Calculated properties

S₄SrY₂ (Pnma, orthorhombic) was studied in r2SCAN+rVV10, where its density equals 3.84 g/cm³, its energy above competing phases equals -40 meV/atom and its cohesive energy equals 5.75 eV/atom. In experiments on it, the density is 3.82 g/cm³ (orthorhombic, X-ray density).
Within r2SCAN+rVV10, AlGd₃O₆ (Cmc2₁, orthorhombic) is found to have a density of 7.31 g/cm³, an energy above competing phases of 20 meV/atom and a cohesive energy of 7.07 eV/atom.